DFT results

Task: estimate the r2SCAN-D4//ωB97X-D3(BJ) result for the gas-phase reaction Hf(N(CH3)2)3Cp + HOSiH2OSiH2OH → Hf(OSiH2OSiH2OH)(N(CH3)2)2Cp + HN(CH3)2 (second reactant: a molecular model of a pair of neighbouring silanols; surface modeled: silica) (remark: not checked against measurements; a proton relay through the neighboring OH wasn't searched, and can be far lower).
Answer: activation enthalpy at 298 K relative to the separated reactants on the singlet surface -57.7 kJ/mol

Q: What does ωB97M(2)//PBE0-D3(BJ) give for the gas-phase reaction La(nPr)3 → LaH(nPr)2 + propene (remark: not checked against measurements; the saddle lies below the separated products)?
A: The single-step enthalpy barrier at 298 K is 76.5 kJ/mol.